{"formula": "gaseous RhO⁻", "case": "anion of: rhodium monoxide", "xc": "ωB97M-V//ωB97X-D3(BJ)", "GS spin multiplicity": 3}